Calculated properties

When Si on C's site near the interface of nitrided SiO2 on the polar faces of 4H-SiC (3.1 Å into the 4H-SiC from interface 2, the C face, (000-1), of 4H-SiC against nitrided SiO2, at a site bonded to 4 Si) is calculated with hybrid DFT (HSE06) (remark: one site in one model; a metastable level; not converged with the cell's size; a broken-symmetry spin state; this method missed its lab check), the defect level (+2/+1) above E_V of 4H-SiC is 0.17 eV, the +2/+1 transition level below the CBM of 4H-SiC is 2.97 eV, the +2/+1 CTL referenced to the VBM of amorphous SiO₂ is 2.47 eV and the (+2/+1) charge transition level below the CBM of amorphous SiO₂ is 5.00 eV.